{"compound": "cyclopentadiene molecule adsorbed on the (100) face of rhodium", "method": "rev-vdW-DF2", "remark": "this method missed its lab check", "adsorption energy (negative values indicate binding) [eV]": -2.64, "ΔE_form (ref. CH4(g) and H2(g)) [eV]": 3.36}
{"compound": "SiMe3Cl adsorbed on bare Ge(111), with adatoms and rest atoms (2×2)", "system": "coverage 0.60 per nm², intact", "method": "RPBE-D3//r2SCAN+rVV10", "remark": "the same calculation in r2SCAN+rVV10 missed its lab check", "E_ads (negative for stable adsorption) [eV]": -0.41}
{"compound": "CH3 adsorbate on delta-Ni2Si(100) indexed with b < a < c, Ni termination, precovered with CH2CHCH2 at 2.9 nm⁻²", "system": "1.05 nm² cell", "method": "rev-vdW-DF2", "remark": "this method missed its lab check on clean surfaces", "adsorption energy (negative values indicate binding) [eV]": -2.02, "adsorption energy penalty vs. the clean surface (positive = weaker binding) [eV]": 0.16}
{"compound": "GaCl3 on clean monoclinic ZrO2(-111)", "system": "coverage 0.75 per nm², intact", "method": "r2SCAN+rVV10", "remark": "not checked against measurements; counts from the monomer, though the vapour can be largely dimers", "E_ads (negative for stable adsorption) [eV]": -2.96}
{"compound": "H2O2 on the chlorinated monoclinic HfO2(-111) slab, terminal Cl at 2.3 nm⁻² and bridging Cl at 6.9 nm⁻²", "system": "coverage 0.76 per nm², intact", "method": "r2SCAN+rVV10", "remark": "not checked against measurements", "E_ads (negative for stable adsorption) [eV]": -0.45}
{"compound": "EtOH adsorbed on fluorinated α-Al2O3(0001), with 5.1 terminal F and 5.1 bridging F per nm²", "system": "coverage 0.73 per nm², intact", "method": "rev-vdW-DF2//r2SCAN+rVV10", "remark": "not checked against measurements; a bond of the surface opens", "E_ads (negative for stable adsorption) [eV]": -1.51}
{"compound": "SiH2I2 on the Si-terminated (112) surface of tetragonal MoSi2 bearing 4.0 N(CH3)2 species per nm²", "system": "1.24 nm² cell", "method": "r2SCAN+rVV10//rev-vdW-DF2", "remark": "the same calculation in rev-vdW-DF2 missed its lab check on clean surfaces", "adsorption energy (negative values indicate binding) [eV]": -0.43, "adsorption energy penalty vs. the clean surface (positive = weaker binding) [eV]": 0.21}
{"compound": "Ru(PF3)5 on H/Ru(0001) at an H precoverage of 7.5 atoms/nm²", "system": "1.59 nm² cell", "method": "r2SCAN+rVV10//rev-vdW-DF2", "remark": "the same calculation in rev-vdW-DF2 missed its lab check on clean surfaces", "adsorption energy (negative values indicate binding) [eV]": -0.82, "adsorption energy penalty vs. the clean surface (positive = weaker binding) [eV]": -0.03}
{"compound": "SiCl4 adsorbed on Si-terminated Mo3Si(110) precovered with 5.9 I per nm²", "system": "1.35 nm² cell", "method": "rev-vdW-DF2", "remark": "this method missed its lab check on clean surfaces", "adsorption energy (negative values indicate binding) [eV]": -0.31, "adsorption energy penalty vs. the clean surface (positive = weaker binding) [eV]": 0.13}
{"compound": "Cl adatom on Ni/Si-terminated NiSi(111) at an initial I coverage of 5.2 nm⁻²", "system": "1.16 nm² cell", "method": "rev-vdW-DF2", "remark": "this method missed its lab check on clean surfaces; the layer rearranges into a higher form than its reference, and a lower one may exist", "adsorption energy (negative values indicate binding) [eV]": -3.05, "adsorption energy penalty vs. the clean surface (positive = weaker binding) [eV]": 0.79}
{"compound": "Co(iPr-amd)2 adsorbed on Co/Si-terminated CoSi(100) precovered with 0.6 iPr-amd per nm²", "system": "1.56 nm² cell, iPr-amd: N,N'-diisopropylacetamidinate", "method": "RPBE//rev-vdW-DF2", "remark": "the same calculation in rev-vdW-DF2 missed its lab check on clean surfaces; an adsorbed state may be short-lived; may be bound too weakly, as this method favours another spin", "adsorption energy (negative values indicate binding) [eV]": 1.96}
{"compound": "chlorine adatom on Si-terminated PtSi(011) (lattice axes b < a < c) bearing 17.7 preadsorbed Pt atoms per square nanometre", "system": "1.58 nm² cell", "method": "optB88-vdW//rev-vdW-DF2", "remark": "the same calculation in rev-vdW-DF2 missed its lab check on clean surfaces", "adsorption energy (negative values indicate binding) [eV]": -3.05, "adsorption energy penalty vs. the clean surface (positive = weaker binding) [eV]": 0.74}